At the optB88-vdW level, the (11-20) surface plane of ScHfN [P3m1] (t_film = 6.4 Å) shows a vacuum work function of 3.32 eV.
At the HSEsol level, the (001) surface of YCu3P2 [C2/m] (19.0 Å film) shows a vacuum work function of 2.49 eV.
At the optB88-vdW level, the (110) surface plane of MgPtPdAl [F-43m] (t_film = 17.4 Å) shows a vacuum work function of 4.27 eV.
According to LDA, the (100) surface of Ti2Te3 [C2/m] (18.0 Å film) has a vacuum work function of 4.65 eV.